Calculated properties

Task: estimate the r2SCAN meta-GGA result for Bi6FeMn5 (R-3).
Answer: density 9.21 g/cm³, energy above competing phases 69 meV/atom, cohesive energy 2.84 eV/atom and states at Fermi level 0.42 per eV per atom

Q: What does r2SCAN meta-GGA give for Sn3Li8Na4Sb (Pm-3m)?
A: The density is 3.20 g/cm³, the energy above competing phases is 29 meV/atom, the cohesive energy is 2.25 eV/atom and the states at Fermi level is 0.34 per eV per atom.

Task: estimate the r2SCAN meta-GGA result for NbZr5N5H2 (P63mc).
Answer: density 7.09 g/cm³, cohesive energy 6.37 eV/atom and states at Fermi level 0.294 per eV per atom

Task: estimate the HSE06 hybrid DFT result for YTm3O6 (Ia-3).
Answer: density 8.08 g/cm³ and energy above competing phases 1 meV/atom

Task: estimate the r²SCAN+rVV10 result for NOF6B (P1).
Answer: density 2.60 g/cm³, energy above competing phases 59 meV/atom and cohesive energy 3.81 eV/atom

Task: estimate the r2SCAN meta-GGA result for rutile CrO2 (P42/mnm).
Answer: density 4.93 g/cm³ and states at Fermi level 0.14 per eV per atom
Measurements on it find a density of 4.8 g/cm³ (powder).

Task: estimate the r2SCAN meta-GGA result for ZnIr5NiLi3 (Cm).
Answer: density 13.94 g/cm³, energy above competing phases 38 meV/atom, cohesive energy 4.85 eV/atom and states at Fermi level 0.55 per eV per atom

Task: estimate the r2SCAN meta-GGA result for AlTh5Si2 (I4/mcm).
Answer: density 9.55 g/cm³, energy above competing phases 66 meV/atom, cohesive energy 5.79 eV/atom and states at Fermi level 1.06 per eV per atom